Calculated properties

DFT (PBEsol) gives HfO2 in Pca21 (+2% uniaxial strain along [100]) a first-shell Hf bond distance (max.) of 2.254 angstrom and a mean ε_trans of -0.494 %.